| Compound | Space group | Case | Functional | Remark | Result |
|---|---|---|---|---|---|
| theta-Al2O3 | C2/m | Si on Al's site next to interstitial H, charge +1, spin 1/2, on the Al site with 4 O at a mean 1.77 Å, about C1 symmetry, nucleus: O with 1 Si at 1.66 Å and 2 Al at 1.81 to 1.91 Å, 2.47 Å from the atom with the most spin | HSE06 | this charge is never the stable one | ¹⁷O A-tensor eigenvalue of smallest magnitude -31.7 MHz; ¹⁷O principal hyperfine coupling constant (middle by magnitude) -31.9 MHz; largest-magnitude principal value of the ¹⁷O hyperfine tensor -57.4 MHz; core-polarization contribution to the ¹⁷O isotropic hyperfine coupling constant 6.09 MHz |
| reactant complex of the gas-phase protolysis Ni(Me-amd)2 + HCOOH → Ni(Me-amd)(HCOO) + HMe-amd | - | singlet; HMe-amd: N,N'-dimethylacetamidine, Me-amd: N,N'-dimethylacetamidinate | PW6B95-D3(BJ)//ωB97X-D3(BJ) | not checked against measurements | H_rel (298 K, separated reactants as zero) -49.5 kJ/mol |
| amorphous In-Zn-O with In:Zn = 1:2 | - | O atom (bonded to 4 Zn at 1.94 to 2.07 Å), quenched, defect-free, sample ID 5 | r2SCAN with semicore states | such values missed their lab check; a learned potential made the glass | electric quadrupole coupling constant C_Q of the O-17 nucleus -3.15 MHz |
| short-circuited W(110)/wurtzite Al0.67Sc0.33N(0001)/W(110) capacitor | - | 8 cation planes thick, ordered alloy with zigzag chains of the rarer cation, bcc W strained to fit the film, abrupt single-domain model, with 1/3 N removed for each outermost cation at its top interface, polarized away from the top interface, planes counted from the interface that the polarization points away from | r2SCAN+rVV10 | not checked against measurements | Fermi-level density of states of cation layer 7 0.0097 per eV per cation; Fermi-level density of states of cation layer 8 0.044 per eV per cation |
| hydroxylated monoclinic-phase HfO2(-111) at 2.3 terminal plus 2.3 bridging OH per nm² | - | reaction O-H* + ZrBr4 → O-ZrBr3* + HBr (first ligand exchange), lateral cell size 1.31 nm² | r2SCAN+rVV10 | other bonds change too | post-reaction bond distance R(Zr-O) of the newly formed bond 2.10 angstrom |
| GaP (gallium phosphide) | - | point defect Mo_{Ga}, N↑ − N↓ equivalent to 1 μB at q = 0 and 0 μB at q = -1 | DD-r2SCAN | such barriers missed their lab check, and real ones can be far lower | classical activation energy for electron capture at charge 0, from the CC diagram 1.81 eV; nonradiative electron capture barrier in the Marcus approximation, charge state 0 before capture 1.79 eV |
| reaction Ti(CH3CH(CH3)O)2* → Ti(CH3CH(CH3)O)(CH3C(CH3)O)* + H* on Si/Ti-terminated Ti5Si3(0001) | - | - | optB88-vdW//rev-vdW-DF2 | this method puts whole depositions too far uphill; the program warned about an electronic state | ΔE_rxn (species adsorbed separately) -1.04 eV |
| rupture of the Hf–O linkage of Hf(OSiH3)2(OH)–OSiH3 (a molecular model of hafnium silicate) on reaction with HCl in water | - | with 3 extra waters treated explicitly, 1 mol L⁻¹ preassembled etchant, metal first coordinates the incoming group | ωB97M-V/SMD//B3LYP-D4 | this method missed its lab check; includes the metal's uptake of water; the metal may hold too few waters; forms with a further bridge, which can be much lower, were left out | electronic energy ΔE of the prereaction complex referenced to the free reactants -154.7 kJ/mol; electronic energy of the Hf–Cl bond-forming first transition state with respect to the separated reactants -125.6 kJ/mol; ΔE_el(INT1, bond intact, new non-aqua ligand on the metal) vs. separated reactants -154.1 kJ/mol; electronic energy of the transition state involving 2 hydrogen transfers (TS2) referenced to the infinitely separated reactants -111.2 kJ/mol; relative electronic energy of intermediate 2 with the bond uncleaved and a new ligand other than water at the metal center (separated reactants = 0) -125.6 kJ/mol; TS3 electronic energy (Hf-O bond breaks, vs. free reactants) -101.6 kJ/mol |